First-principles data

Compound & System & Theory & Remark & Result \\
\hline
indium gallium oxide (amorphous, 2 In per 1 Ga) & O atom (bonded to 3 In and 1 Ga at 2.05 to 2.53 Å), pristine, quenched model 6 & DFT-r2SCAN & such values missed their lab check; a learned potential made the glass & quadrupole coupling C_Q of ¹⁷O 4.17 MHz; field-gradient asymmetry η 0.47 \\
gallium zinc oxide (amorphous, 2 Ga per 1 Zn) & O atom (bonded to 2 Ga and 2 Zn at 1.86 to 2.16 Å), pristine, quenched model 3 & DFT-r2SCAN & such values missed their lab check; a learned potential made the glass & quadrupole coupling C_Q of ¹⁷O 2.94 MHz; field-gradient asymmetry η 0.83 \\
amorphous In-Ga oxide (In:Ga = 1:5) & O atom (bonded to 1 In and 2 Ga at 1.85 to 2.08 Å), defect-free, quenched sample 3 & HSE06 on r²SCAN geometries & such values missed their lab check; a learned potential made the glass & quadrupole coupling C_Q of ¹⁷O 5.56 MHz \\
amorphous Ga-Zn oxide (Ga:Zn = 1:2) & O atom (bonded to 2 Ga and 1 Zn; 2.78 Å from the defect) at an O vacancy (charge 0; the missing O was bonded to 1 Ga and 3 Zn; nearest metals Zn at 1.7 Å, Zn at 1.8 Å, Zn at 1.9 Å, Ga at 3.0 Å and Zn at 3.2 Å) & LAK on r²SCAN geometries & such values missed their lab check; a learned potential made the glass; includes a lasting rearrangement of the glass; the sign means little, as η is near 1 & quadrupole coupling C_Q of ¹⁷O 4.78 MHz \\
indium zinc oxide (amorphous, 5 In per 1 Zn) & O atom (bonded to 2 In and 1 Zn; 3.57 Å from the defect) at interstitial H (charge +1; as a hydroxyl; nearest metals In at 2.6 Å, In at 2.7 Å, In at 2.8 Å, In at 2.9 Å and In at 3.1 Å) & DFT-r2SCAN & such values missed their lab check; a learned potential made the glass & quadrupole coupling C_Q of ¹⁷O -2.28 MHz; field-gradient asymmetry η 0.73 \\
glassy Ga2O3 & O atom (bonded to 3 Ga; 3.20 Å from the defect) at an O vacancy holding two H (charge 0; as two H on metals; the missing O was bonded to 3 Ga; nearest metals Ga at 1.7 Å, Ga at 2.1 Å, Ga at 2.9 Å, Ga at 3.2 Å and Ga at 3.5 Å) & HSE06 on r²SCAN geometries & such values missed their lab check; a learned potential made the glass & quadrupole coupling C_Q of ¹⁷O 5.92 MHz \\
In-Ga-Zn oxide (amorphous, 5:1:3 metal atomic ratio) & O atom (bonded to 4 In at 2.06 to 2.36 Å), pristine, quenched model 6 & HSE06 on r²SCAN geometries & such values missed their lab check; a learned potential made the glass & quadrupole coupling C_Q of ¹⁷O 1.67 MHz \\
amorphous In-Ga-Zn oxide (In:Ga:Zn = 2:1:1) & O atom (bonded to 3 In and 1 Ga at 1.93 to 2.22 Å), defect-free, quenched sample 8 & HSE06 on r²SCAN geometries & such values missed their lab check; a learned potential made the glass & quadrupole coupling C_Q of ¹⁷O -2.06 MHz \\
amorphous In-Ga-Zn oxide (In:Ga:Zn = 5:1:6) & O atom (bonded to 1 In, 1 Ga and 2 Zn at 1.87 to 2.15 Å), defect-free, quenched sample 5 & DFT-r2SCAN & such values missed their lab check; a learned potential made the glass & quadrupole coupling C_Q of ¹⁷O 1.69 MHz; field-gradient asymmetry η 0.79 \\
In-Ga-Zn oxide (amorphous, 3:2:1 metal atomic ratio) & O atom (bonded to 1 In, 1 Ga and 1 Zn at 1.84 to 2.15 Å), pristine, quenched model 7 & HSE06 on r²SCAN geometries & such values missed their lab check; a learned potential made the glass & quadrupole coupling C_Q of ¹⁷O 4.28 MHz \\
amorphous In-Ga-Zn oxide (In:Ga:Zn = 2:1:2) & O atom (bonded to 1 In, 1 Ga and 1 Zn; 3.43 Å from the defect) at interstitial H (charge -1; as H on metal; nearest metals In at 1.8 Å, In at 2.2 Å, Ga at 2.7 Å, Zn at 2.8 Å and Ga at 2.9 Å) & LAK on r²SCAN geometries & such values missed their lab check; a learned potential made the glass; usually not the lowest form at this charge & quadrupole coupling C_Q of ¹⁷O 3.34 MHz \\
In-Ga-Zn oxide (amorphous, 4:1:1 metal atomic ratio) & O atom (bonded to 3 In; 2.86 Å from the defect) at an O vacancy holding one H (charge +1; as H on metal; the missing O was bonded to 3 In; nearest metals In at 2.1 Å, In at 2.2 Å, In at 2.2 Å, In at 3.0 Å and In at 3.5 Å) & HSE06 on r²SCAN geometries & such values missed their lab check; a learned potential made the glass; the sign means little, as η is near 1 & quadrupole coupling C_Q of ¹⁷O 3.91 MHz \\